crystal; space group; functional; remark; mixing enthalpy with respect to Cm MgCd3Zn2S6 and Cm MgCd3Zn2Te6 [meV/atom]
Cd3 Mg1 S4 Te2 Zn2; Cm; LDA; doubtful: it includes the strain energy of another functional's geometry; 23.21